DFT results

ordered SrHf$_{0.5}$Ti$_{0.5}$O$_3$ (100) (I4/m) (5.6 Å thin film) was studied in PBE+U, where its ionization potential (IP) equals 4.99 eV.

beta-Ge$_3$N$_4$ (0001) (6.1 Å thin film) was studied in PBE0@PBE, where its ionization potential (IP) equals 7.38 eV.

Within DFT (LDA), a two-dimensional (2D) nanosheet of B$_2$CS (remark: doubtful) is found to have an ionization potential (IP) of 4.74 eV.

Within DFT (LDA), the GaVC₂(112̄0) surface (R3m, No. 160) (8.2 Å film) is found to have an ionization potential (IP) of 4.67 eV.

Within DFT (LDA), the (11$\bar{2}$0) face of HgTiN$_2$ (mercury titanium nitride) (P3m1) (6.9 Å thin film) is found to have an ionization potential (IP) of 4.91 eV.

ordered Sc$_{0.5}$In$_{0.5}$N (11$\bar{2}$0) (P3m1) (5.3 Å thin film) was studied in r2SCAN+D3(BJ)-ATM, where its ionization potential (IP) equals 4.54 eV.

A neutral As-on-Se antisite (site 1 of 2) in a sheet of As2Se3 (30-atom cell) was studied in DFT-PBEsol, where its ionization potential (IP) equals 5.06 eV.

A (001) film of Na2CuInP2 (about 7 Å thick, with Li for the outermost Na) was studied in DFT-PBE, where its ionization potential (IP) equals 3.43 eV.